DFT results

Q: What does SOGGA give for a neutral vacancy on the Li sublattice (V_{Li}) (6-fold site) in ordered K0.4Li0.6I [C2/m, No. 12] (30-atom supercell, elemental reference states) (remark: doubtful: it includes the strain energy of another functional's geometry)?
A: The formation energy is 3.42 eV.

Q: What does PET-OMat-S (machine-learned potential) give for a neutral native Au interstitial (Au_{i}) in HfAuAl [P63/mmc, No. 194] (36-atom supercell, elemental reference states) (remark: doubtful: the cell's symmetry or starting geometry may have kept it from a lower structure)?
A: The formation energy is 3.11 eV.

Q: What does DFT-HSE06 give for a neutral vacancy on the N sublattice (V_{N}) (next to 1 Mo and 5 W) in ordered W0.75Mo0.25N [Pmn21, No. 31] (32-atom supercell, elemental reference states) (remark: doubtful: it includes the strain energy of another functional's geometry)?
A: The formation energy is -0.69 eV.

Task: estimate the PET-OMat-S (machine-learned potential) result for a neutral Pd antisite on the Al site (Pd_{Al}) in BaPd2Al [R-3m, No. 166] (52-atom supercell, elemental reference states).
Answer: formation energy 0.86 eV

Q: What does DFT-r2SCAN give for a neutral vacancy on the Cd sublattice (V_{Cd}) (site 1 of 4) in ordered CdSe0.25Te0.75 [Pc, No. 7] (32-atom supercell, elemental reference states) (remark: doubtful: it includes the strain energy of another functional's geometry)?
A: The formation energy is 2.84 eV.

Q: What does SCAN give for a neutral vacancy on the Sc sublattice (V_{Sc}) (site 4 of 4) in YSc4AlN6 [Cm, No. 8] (24-atom supercell, elemental reference states) (remark: doubtful: it includes the strain energy of another functional's geometry)?
A: The formation energy is 10.28 eV.

Task: estimate the DFT-HSE06 result for a neutral Pt antisite on the Ir site (Pt_{Ir}) in BaIrPtGa2 [P4/nmm, No. 129] (30-atom supercell, elemental reference states) (remark: doubtful: it includes the strain energy of another functional's geometry).
Answer: formation energy -0.87 eV

Task: estimate the PET-MAD-S 1.6 (machine-learned potential) result for a neutral In antisite on the Zn site (In_{Zn}) (4-fold site) in La2Zn3InAl4 [P-4m2, No. 115] (30-atom supercell, elemental reference states).
Answer: formation energy 0.02 eV

Task: estimate the SevenNet-0 (machine-learned potential) result for a neutral vacancy on the O sublattice (V_{O}) (4-fold site) in double perovskite Ba2EuNbO6 [I4/m, No. 87] (30-atom supercell, elemental reference states).
Answer: formation energy 2.36 eV

Q: What does DFT-HSE06 give for a neutral interstitial H atom (H_{i}) in TaVSi [P-62m, No. 189] (27-atom supercell, elemental reference states) (remark: doubtful: it includes the strain energy of another functional's geometry)?
A: The formation energy is 0.41 eV.

Task: estimate the DFT-PBEsol result for a neutral Cu antisite on the Au site (Cu_{Au}) in AuCu3 [P63/mmc, No. 194] (24-atom supercell, Au-rich conditions).
Answer: formation energy 0.41 eV

Q: What does DFT-PBEsol give for a neutral Ca vacancy in Ca2Rh3As [R-3m] (24-atom cell, from the pure elements)?
A: The formation energy is 2.49 eV.

Q: What does DFT-r2SCAN give for a neutral Ir vacancy (6-fold site) in Ir3Ni5Si8 [Cm] (32-atom cell, from the pure elements)?
A: The formation energy is 2.61 eV.

Q: What does DFT-PBEsol give for a neutral vacancy on the Al sublattice (V_{Al}) (10-fold site) in Ba3Al5 [P63/mmc, No. 194] (32-atom supercell, Al-rich conditions)?
A: The formation energy is 1.72 eV.

Q: What does DFT-r2SCAN give for a neutral Zn vacancy (site 2 of 2) in Hg2Zn2SeTe3 [P3m1] (32-atom cell, from the pure elements)?
A: The formation energy is 2.38 eV.

Task: estimate the DFT-PBEsol result for a neutral vacancy on the Cu sublattice (V_{Cu}) (site 1 of 5) in CoAgCu5 [I4mm, No. 107] (35-atom supercell, elemental reference states).
Answer: formation energy 1.49 eV